First-principles data

Compound; Space group; Case; Theory; Remark; Result
Mo; Im3̄m, #229; carbon displaced off-center from the molybdenum lattice site; DFT (PBEsol); not checked against measurements; ΔEf relative to the most stable C site 1.31 eV
Co at the Σ7 (321)[-111] symmetric tilt grain boundary in fcc Cu; -; most stable site, one solute atom per 0.96 nm²; r2SCAN meta-GGA; -; "r_min(Co–Cu) measured from the solute 2.45 Å; net atomic charge of the Co solute (Bader) 0.21 e; Hirshfeld magnetic moment of the Co solute 1.85 μ_B; volume of the Voronoi polyhedron around the Co solute 11.8 Å³"
bare Si(100), with buckled dimers (p(2×2)); -; "As atom (in AsH2; bonded to 2 H, and to Si of the surface) of reacted AsH3 (split into AsH2 (on Si) and H (on Si)), coverage 0.85 per nm²"; HSE06 ΔSCF on r2SCAN+rVV10 geometries; "not checked against measurements; other products may be lower"; EB(As 3d5/2) − EB(As 3d5/2 of As bonded to 3 H in gas-phase AsH₃) -2.53 eV
MgF₂ (110); -; reaction Mg* + 2 F* + Al(CH3)3(g) → Mg vacancy + MgF(CH3)(g) + AlF(CH3)2(g) at a top Mg atom (originally bonded to 5 F), in-plane supercell area: 1.58 nm2; HSE06-D3(BJ)//r2SCAN+rVV10; r2SCAN+rVV10 missed its lab check on which materials etch; energy change of the overall reaction per etched atom 5.83 eV
Sc₅Cl₈; C2/m, #12; -; rev-vdW-DF2; "not checked against measurements; has imaginary modes; open d shells are described poorly without a U"; heat of formation -2.0 eV atom⁻¹
aqueous cleavage of the Ge-O bond of GeH2(GeH3)-OH (a cluster model of germanium) by F⁻; -; 3 extra explicit H2O, [etchant] = 1 M, associative pathway; LC-ωPBE-D3(BJ)/SMD//B3LYP-D4; "this method missed its lab check; no saddle was found, so a constrained structure stands in for it"; "activation free energy from the separated reactants to the first transition state (Ge–F bond formation) at 25 °C 67.6 kJ/mol; G_rel(TS2) at 25 °C (Ge–O bond rupture, isolated reactants = 0) 82.4 kJ/mol"
gas-phase dissociation HfCl4(NHMe2) → HfCl3(NHMe2) + Cl; -; -; PBE0-D3(BJ)//ωB97X-D3(BJ); not checked against measurements; BDE(0 K) 5.06 eV
pristine (0001) facet of α-phase Al₂O₃; -; "surface O atom (bonded to 3 Al, and to Mo of the adsorbate; 0.1 Å below the adsorbate-free surface's top heavy atom) beside the adsorbed product of the step MoF6 → MoF5* + F*, adsorption density 0.73 nm⁻²"; r2SCAN ΔSCF on r2SCAN+rVV10 geometries; "its lab check passed, but had no case like this; the product may have lower forms; less sure, as electrons probably drifted into a level that the hole pulls down"; "O 1s binding energy (referenced to the vacuum level of the adsorbate-free surface, calibrated to one measured line) 536.07 eV; binding energy offset of the oxygen 1s photoemission peak from the substrate's own peak 0.74 eV; screening component of the substrate-referenced oxygen 1s binding-energy shift -0.38 eV"
amorphous mixed oxide of indium, gallium and zinc in the atomic proportions 5:1:3; -; "O atom (bonded to 2 In, 1 Ga and 1 Zn; 2.69 Å from the defect) at an O vacancy holding one H (charge -1; as H on metal; the missing O was bonded to 1 Ga and 2 Zn; nearest metals In at 1.6 Å, In at 1.8 Å, Zn at 1.9 Å, Zn at 3.5 Å and In at 3.6 Å)"; LAK on r2SCAN geometries; "such values missed their lab check; a learned potential made the glass; it may ionize in a larger cell; metals trap two of the electrons, and in HSE06 such forms are almost never as stable as charge +1"; NQCC C_Q for ¹⁷O -3.06 MHz
HiPr-amd adsorbed on Al/Co-terminated CoAl(110); -; HiPr-amd: N,N'-diisopropylacetamidine; rev-vdW-DF2; "this method missed its lab check on binding energies; the program warned about an electronic state"; "harmonic free energy of adsorption at 10 Pa and 200 °C -0.03 eV; harmonic free energy of adsorption at 10 Pa and 300 °C 0.31 eV; harmonic free energy of adsorption at 10 Pa and 400 °C 0.65 eV"
bare Ru(0001) surface; -; Cl atom (bonded to 3 Ru of the surface) of the adsorbed product of the step MoCl5 → MoCl4* + Cl*, adsorption density 0.99 nm⁻²; r2SCAN+rVV10; the product may have lower forms; "min. Cl-Ru bond length (to surface) 2.45 Å; maximum Cl–Ru bond distance to the substrate 2.54 Å; z − z(top heavy atom of the adsorbate-free surface) 1.9 Å"
GaAs; F4̄3m, #216; magnesium on the gallium sublattice at the Ga-core 90° Shockley partial dislocation, Burgers vector 1/6⟨112⟩, line along ⟨110⟩, glide plane (111), core structure: glide set, with the double-period reconstruction, one defect per 16.0 Å of line; HSE06 on r2SCAN geometries; "the same calculation in r2SCAN missed its lab check in Si; includes the potential of a charged line, which depends on the cell"; "binding energy to the dislocation (positive = attractive) at a Fermi level 0.45 eV above the VBM 0.81 eV; binding energy to the dislocation (positive = attractive) at a Fermi level 1.19 eV above the VBM 0.22 eV"
gaseous HfF3; -; -; ωB97M-V//ωB97X-D3(BJ); -; ground-state spin multiplicity 2
shorted Hf₀.₅Zr₀.₅O₂ FeCAP (Pca21 phase, (001) orientation) with RuAl(110) on both sides; -; 8 cation planes thick, ordered alloy, CsCl-type RuAl strained to fit the film, abrupt single-domain model, polarization counted from cubic fluorite, polarized from bottom to top, with one O moved from the film's outermost layer into the electrode at the bottom interface, one per 79 Å², neutral cell; PBEsol with a finer k-mesh on r2SCAN+rVV10 geometries; "not checked against measurements; an unfinished lab check has two electrodes in the wrong order"; film-to-electrode O transfer energy ΔE 2.32 eV
slab model of the orthorhombic Pca21 HfO₂ (101) surface (free-standing, 8 cation layers); -; polar direction c, strained -1.5% along both in-plane directions, compensating ions added per 35 Å² cell: 1 OH⁻ on the positive side, 1 H⁺ on the negative side; HSE06 on r2SCAN+rVV10 geometries; "not checked against measurements; sensitive to the arrangement of H; the k-mesh can miss a band edge"; "EA (bulk band edge, positive polar face) 1.01 eV; electron affinity of the P− face measured from the bulk EC 0.82 eV"
a single W adatom at a close-packed step of W(110); -; -; r2SCAN+rVV10; "this method missed its lab check on barriers; the slab's magnetism may be an artefact"; "upper-terrace diffusion barrier (hopping) 0.984 eV; activation energy for adatom hopping along the foot of the step 0.922 eV; activation energy for hopping down over the step edge, starting at the upper edge 2.292 eV; ES barrier for descent by hopping, E_saddle(step) − E_saddle(terrace) 1.813 eV; step-descent barrier by exchange, from the upper step edge 1.321 eV; Schwoebel barrier for exchange at the step edge (descent saddle less terrace saddle) 0.842 eV"
one Ti atom on free-standing monolayer 1H-MoTe2 with one Mo vacancy; -; -; RPBE on r2SCAN+rVV10 geometries; "not checked against measurements; the top is a crossing of two electronic states; leaving the opening costs more"; through-sheet diffusion barrier from the deepest site 5.32 eV
substitutional Sb at a Si dangling-bond site back-bonded to three N atoms near the SiO₂/Si₃N₄ interface; -; 6.8 angstroms inside the Si₃N₄ (amorphous) from interface 1; HSE06 hybrid DFT; "one site in one model; the glass itself may hold the carrier; this method missed its lab check"; (+1/0) charge transition level above the VBM of amorphous Si₃N₄ 0.16 eV
a 4-atom Ir cluster on α-cristobalite SiO2(101) with 4.9 single silanols per nm²; -; lowest form found, unreacted with the surface; r2SCAN+rVV10; "this method missed its lab check; may include a change of the surface itself; rests on an intact structure that is metastable against reacting with the surface"; "energy gain per atom on clustering of isolated adatoms (positive if clustering is favourable) 2.58 eV; detachment energy of one atom to an isolated adatom 3.81 eV"
3C-SiC; F-43m; vacancy of C next to a vacancy of Si, in its lowest form at each charge; HSE06 hybrid DFT; not checked against measurements; "lowest principal value of the force dipole tensor at defect charge q = 0 (positive when it dilates the crystal) -5.9 eV; intermediate eigenvalue of the elastic dipole tensor in charge state 0 (positive for lattice expansion) -5.9 eV; largest principal value of the elastic dipole tensor in charge state 0 (positive for lattice expansion) 5.2 eV"
gas-phase reaction HfCl4 + SiH(OSiH3)3 → HfHCl3 + SiCl(OSiH3)3; -; "second reactant: a molecular model of a hydride; surface modeled: silica"; r2SCAN-D4//ωB97X-D3(BJ); "not checked against measurements; the saddle lies below the separated products; another of the model's groups binds in the highest saddle, which may lie too low"; 298 K activation enthalpy for the singlet channel measured from the separated-reactant asymptote 59.5 kJ/mol
gaseous TaEtCl2; -; name: dichloro(ethyl)tantalum; binary-encounter-Bethe (BEB) theory on Hartree-Fock orbitals with an ωB97M-V threshold; "not checked against measurements; Hartree-Fock's electronic state may differ from DFT's; a ground state's spin is unsure"; "total electron impact ionisation cross-section at 50 eV 15.7 Å²; total electron impact ionisation cross-section at 70 eV 16.4 Å²; total electron impact ionisation cross-section at 100 eV 15.8 Å²; total electron impact ionisation cross-section at 200 eV 12.3 Å²; total electron impact ionisation cross-section at 500 eV 7.14 Å²; total electron impact ionisation cross-section at 1000 eV 4.31 Å²"
interstitial H in a-InGaZnO₄ cooled at a rate of 3 K ps⁻¹; -; total charge 0, r(H–Zn) = 1.74 Å, r(H–In) = 2.45 Å, r(H···O) = 2.28 Å to the nearest O; r2SCAN meta-GGA; a learned potential made the glass; QB(H) -0.16 e
zinc-blende Ge₀.₅Si₀.₅; -; Ge-site H, each chemical potential set to the energy per atom of the pure element; rev-vdW-DF2 with HSE06 band edges; not checked against measurements; "formation energy with the Fermi level at midgap 2.49 eV; most stable charge state with the Fermi level at midgap -1 e"
the reaction 3 Rh(acac)3(g) + 8 SiH3Cl(g) → Rh3Si4(s) + 9 CH3CCH(g) + 4 SiCl2(g) + 63/8 CH2CO(g) + 9/4 CO2(g) + 12 H2(g) + 45/8 H2O(g); -; acac: acetylacetonate; ωB97M-V with measured sublimation enthalpies and rev-vdW-DF2's formation energy of the solid; this method missed its lab check; enthalpy change of the reaction at 298 K 23.35 eV
GeH(SiH₃)₂-GeH₃ + H₂O₂ reaction in water (Ge-Ge bond oxidation, SiGe cluster model); -; 3 additional explicit water molecules, 1 M etchant, single-step oxidation; PBE0-D3(BJ)/SMD//B3LYP-D4; "this method missed its lab check; the change with temperature is unreliable; B3LYP-D4 and ωB97M-V disagree, so the saddle may be misplaced; ωB97M-V's barriers for Ge and SiGe are far above those from measured etch rates"; log10 k (Eyring, per bond, k in s⁻¹, 80 °C, 1 M etchant) -12.2
GaN; -; Ga-site Sn, lowest-energy structure taken separately for each charge; HSE06 hybrid DFT; not checked against measurements; "algebraically smallest eigenvalue of Pij, the elastic dipole tensor, in the +1 charge state with EF at the valence-band edge (positive if the crystal expands) 6.3 eV; middle eigenvalue of the elastic dipole tensor, charge state +1, EF at the valence band maximum (positive for lattice expansion) 9.3 eV; largest principal value of the elastic dipole tensor in charge state +1 with the Fermi level at the VBM (positive for lattice expansion) 9.3 eV"
Hf₀.₅Zr₀.₅O₂:Ce (3.12 cat%) in the monoclinic P21/c phase; -; zero pressure, one Zr₁₆Hf₁₅CeO₆₄ SQS; DFT (PBEsol); not checked against measurements; theoretical VBM–CBM gap (counting any defect levels) 2.2 eV
nitrided SiO₂ on (001) silicon; -; model's only Si atom bonded to three O and one Si in the Si in a stack; PBEsol on HSE06 geometries; "atoms' shifts narrowly missed their lab check; one small model of the interface; the frozen core made Si's shifts 12% too large in test molecules"; initial-state Si 2p binding-energy shift (relative to the mean line inside the Si) 1.19 eV
an O vacancy near the interface of HfO2/SiO2 on Si0.75Ge0.25(001) strained to Si; -; 0.7 Å into the amorphous SiO2 from interface 1, the upper (001) face of Si0.75Ge0.25 against SiO2, total charge +1, reaction: among the atoms of Si-H-Si, a step that breaks Si-H and forms Si-Si and O-H; HSE06 hybrid DFT; "one path at one site in one model; a more direct path may be much lower; the products have a lower arrangement; not checked against measurements"; ETS − EFS 1.41 eV
cristobalite-like GeSe₂; I4̄2d, #122; Ge-site Sb; r2SCAN+rVV10 with HSE06 band edges; "a charge may not be stable; such peaks were too low in GaN; this method missed its lab check on levels"; peak photon energy emitted if electron capture by the 0 charge state is radiative 0.84 eV
aqueous cleavage of the As-O bond of As(OH)2-OAs(OH)2 (a cluster model of the native oxide of a III-V compound of As) by F⁻; -; 3 extra explicit H2O, [etchant] = 1 M, associative pathway; ωB97M-V/SMD//B3LYP-D4; this method missed its lab check; "gas-phase electronic term ΔE‡_gas of the Gibbs energy of activation at 25 °C -85.6 kJ/mol; continuum solvation component of the Gibbs free energy barrier at 25 °C 83.8 kJ/mol; zero-point component ΔE_ZPE of the Gibbs activation energy at 25 °C 7.5 kJ/mol; thermal enthalpy contribution to ΔG‡ at 25 °C -1.6 kJ/mol; −TΔS‡ at 25 °C 59.2 kJ/mol"